| Crystal | System | Functional | Remark | Result |
|---|---|---|---|---|
| Ti-doped tetragonal HfO$_{2}$ (P42/nmc) with 6.25% of the cation sites substituted | in-plane lattice fixed to the polar phase's (111) plane at -3% biaxial strain, most stable orientation of this phase, one Hf$_{30}$Ti$_{2}$O$_{64}$ special quasirandom structure | r2SCAN+rVV10 | the tetragonal cell is distorted, and is tetragonal only on average | mean Born effective charge of Ti 5.08 e; mean Born effective charge of Hf 5.12 e; mean Born effective charge of O -2.56 e |
| Ti-doped monoclinic HfO$_{2}$ (P21/c) with 12.5% of cation sites substituted | fully relaxed, single Hf$_{28}$Ti$_{4}$O$_{64}$ SQS | r2SCAN+rVV10 | - | mean Born effective charge of Ti 5.11 e; mean Born effective charge of Hf 5.19 e; mean Born effective charge of O -2.59 e |
| polar orthorhombic (Pca21) Hf$_{0.5}$Zr$_{0.5}$O$_{2}$ with Ti on 6.25% of the cation sites | film orientation (001), 0% biaxial strain, Hf$_{15}$Zr$_{15}$Ti$_{2}$O$_{64}$ simulation cell, one quasi-random structure | r2SCAN+rVV10 | - | mean Born effective charge of Ti 5.24 e; mean Born effective charge of Hf 5.27 e; mean Born effective charge of Zr 5.35 e; mean Born effective charge of O -2.65 e |
| Ti-doped tetragonal ZrO$_{2}$ (P42/nmc) with 6.25% of the cation sites substituted | in-plane lattice fixed to the polar phase's (111) plane at +2% biaxial strain, most stable orientation of this phase, one Zr$_{30}$Ti$_{2}$O$_{64}$ special quasirandom structure | r2SCAN+rVV10 | the tetragonal cell is distorted, and is tetragonal only on average | mean Born effective charge of Ti 5.23 e; mean Born effective charge of Zr 5.41 e; mean Born effective charge of O -2.70 e |
| polar orthorhombic (Pca21) HfO$_{2}$ with Ti on 18.8% of the cation sites | fully relaxed, single Hf$_{26}$Ti$_{6}$O$_{64}$ SQS | r2SCAN+rVV10 | - | mean Born effective charge of Ti 5.23 e; mean Born effective charge of Hf 5.28 e; mean Born effective charge of O -2.63 e |
| Ti-doped tetragonal HfO$_{2}$ (P42/nmc) with 12.5% of the cation sites substituted | in-plane lattice fixed to the polar phase's (001) plane at -2% biaxial strain, most stable orientation of this phase, one Hf$_{28}$Ti$_{4}$O$_{64}$ special quasirandom structure | r2SCAN+rVV10 | the tetragonal cell is distorted, and is tetragonal only on average | mean Born effective charge of Ti 5.23 e; mean Born effective charge of Hf 5.27 e; mean Born effective charge of O -2.63 e |